Calculated properties

* ZnWN2 (P63/mmc), Li on Zn's site, in equilibrium with the phases into which the crystal would decompose: r²SCAN with HSE06 band edges (remark: Its formation energy is below zero at every Fermi level, so either the crystal takes up this defect in bulk, or a competing phase that would limit it isn't listed) formation energy E_f of the defect with charge 0 for a Fermi level at the top of the valence band -0.73 eV, formation energy E_f of the defect with charge -1 for a Fermi level at the top of the valence band -0.72 eV
* CuAlSnSe4 (I-4), Si incorporated on the Al sublattice (SiAl), in the growth that favours it most: r²SCAN+rVV10 with HSE06 band edges formation energy E_f of the defect with charge +1 for a Fermi level at the top of the valence band -0.45 eV, formation energy E_f of the defect with charge -1 for a Fermi level at the top of the valence band 2.32 eV